First-principles data

Within r²SCAN+rVV10, the reaction GeH3SiH3(g) + H* → SiH3* + GeH4(g) (exchange with a surface group; the molecule's Si atom gives one of its own H atoms to the leaving group, and takes the surface's) at a surface Si atom on H-covered Si(110) (1.25 nm² cell) (remark: so low a frequency is only rough) is found to have an imaginary wavenumber of the transition state (lower limit) of 65 cm-1.
Within HSE06-D3//r²SCAN+rVV10, C2H4 adsorbed on fluorinated monoclinic HfO2(001) with 7.6 bridging F per nm² (coverage 0.95 × 10¹⁴ cm⁻², molecular state) (remark: not checked against measurements; one of several forms of this termination; the surface is metastable, as it has a lower form) is found to have a binding energy to the surface (negative if bound) of -0.64 eV.